{"compound": "Ge", "system": "substitutional cadmium atom, at the measured lattice, charge 0, spin 1, about C3v symmetry, nucleus: Ge with 4 Ge at 2.45 to 2.46 Å, 3.94 Å from the atom with the most spin, mean of 6 alike", "method": "HSE", "remark": "probably depends on the cell's size; sensitive to the k-mesh; the isotropic part lacks core polarization", "principal HFCC A(⁷³Ge), smallest in magnitude [MHz]": -0.09, "germanium-73 hyperfine tensor eigenvalue with the middle absolute value [MHz]": -0.21, "largest-magnitude principal value of the ⁷³Ge hyperfine tensor [MHz]": -3.46}